Computed values

When Sc on Hf's site in monoclinic HfO2 in P21/c (charge 0, spin 1/2, about C1 symmetry, nucleus: Sc with 7 O at 2.05 to 2.33 Å, part of the defect, 2.19 Å from the atom with the most spin) is calculated with r²SCAN on HSE06 geometries (remark: not checked against measurements; a lower, rearranged state exists), the quadrupole coupling eQVzz/h of ⁴⁵Sc is -11.2 MHz.